Simulation summary

| Formula | Space group | Case | Method | Result |
|---|---|---|---|---|
| orthorhombic AgAs2Ga2InS2 | Pmc2_1, #26 | - | r2SCAN, harmonic | lowest zone-centre optical mode frequency calculated with r2SCAN (negative if imaginary) 30 cm^-1; highest Γ-point phonon frequency without LO-TO splitting (r2SCAN) 357 cm^-1; r2SCAN minimum phonon frequency ω_min over cell-doubling modes (< 0 if imaginary) 16 cm^-1; phonon ω_min (r2SCAN, negative if imaginary, else 0) 0 cm^-1; highest r2SCAN phonon frequency 361 cm^-1; average phonon frequency ⟨ω⟩ calculated with r2SCAN 176 cm^-1 |
| orthorhombic Lu3O7Ta | C222_1, #20 | - | r²SCAN | magnetic moment 0.00 Bohr magnetons per atom |
| Ti4GeN2 | Cmcm | (130) surface | r²SCAN | surface energy γ 1.57 J/m2 |
| Sn3SeS2 | Pnma | temperature: 900, bands: hse06, carriers: electrons, doping: 19 | phonons at Γ and the response to a field (r2SCAN+rVV10) | AMSET input static dielectric constant ε_0 28.9; ħω_po 27 meV |